DFT results

According to rVV10, h-BN [P6_3/mmc, #194] has a cell length a of 2.519 Å, a c-axis lattice parameter of 6.655 Å, a density of 2.253 g/cm³, a nearest-neighbor distance averaged over all atoms of 1.454 Å, a shortest center-to-vertex distance in the B coordination polyhedron of 1.454 Å and a longest B–neighbour distance in the first coordination sphere of 1.454 Å. Experiment gives BN (P63/mmc) a = 2.504, c = 6.66 Å (h-BN, 298 K, X-ray structural analysis) and a density of 2.255 g/cm³ (hexagonal, specific gravity).